Computed values

crystal & symmetry & case & method & V/N [Å3/atom] \\
\hline
Cs$_2$TaOBr$_5$ & I4mm, no. 107 & at a pressure of 4.5 GPa & DFT-PBEsol & 27.1 \\
C$_4$H$_{12}$Si & Pnma, no. 62 & - & r²SCAN+rVV10 & 9.2 \\